First-principles data

Q: What does RPBE on r2SCAN+rVV10 geometries give for a zero-bias junction of FE Hf0.5Zr0.5O2(001) (Pca2_1) with N-terminated TiN(111) on both sides (abrupt-interface monodomain model, ordered alloy 8 cation planes thick, TiN (rock salt) epitaxially strained to the film, P vs. cubic fluorite, added H coverage of 1/2 per outermost cation at the upper interface, P toward the lower interface) (remark: not checked against measurements; an electrode reconstructed; an electrode reconstructed in the reference capacitor; includes any change in the interface's reconstruction)?
A: The hydrogenation energy of the interface relative to the stoichiometric one, referenced to H2 at 0 K, uncorrected is -0.97 eV per H added.